[r²SCAN+rVV10 with HSE06 band edges] β-YSF(10-10)/cubic SiGe(110) stack: valence band offset E_v(YSF) − E_v(SiGe) = -2.23 eV, conduction band offset E_c(YSF) − E_c(SiGe) = 0.291 eV